Calculated properties

SiH2OC(CH3)(CHC(CH3)(O))(ads) → acac(ads) + SiH2(ads) on CoSi(100) (Co/Si-terminated), acac: acetylacetonate by harmonic transition-state theory on optB88-vdW//rev-vdW-DF2 (remark: the same calculation in rev-vdW-DF2 missed its lab check on barriers; further bonds break past the saddle) -> log10 k_fwd (s⁻¹) at 200 °C 0.9, log10 k_fwd (s⁻¹) at 300 °C 3.1, log10 k_fwd (s⁻¹) at 400 °C 4.6, log10 of the reverse rate constant in s⁻¹ at 300 °C, per site at unit coverages 7.3
BOC(CH3)(CHC(CH3)(O))(a) fragmentation to acac(a) + B(a) on (111)-oriented iridium, acac: acetylacetonate by harmonic transition-state theory on rev-vdW-DF2 (remark: this method missed its lab check on barriers) -> log10 k_fwd (s⁻¹) at 200 °C -4.3, log10 k_fwd (s⁻¹) at 300 °C -1.1, log10 k_fwd (s⁻¹) at 400 °C 1.2, log10 of the reverse rate constant in s⁻¹ at 300 °C, per site at unit coverages 7.3